near-interface In_Hf in an a-HfO$_2$/a-In$_2$O$_3$ stack (site in the amorphous HfO$_2$ film, 1.3 Å off interface 1, CN = 6 (O)) was studied in HSE06 (remark: one site in one model; a metastable level; not converged with the cell's size; this method missed its lab check; includes rebonding), where its vertical trap level E$_T$ − E$_V$(a-In$_2$O$_3$) for charge 0 → -1 equals 2.89 eV, its relaxation energy after the vertical transition from charge 0 to -1 equals 1.76 eV and its mass-weighted displacement ΔQ between charge states 0 and -1 equals 17.5 amu^½ Å.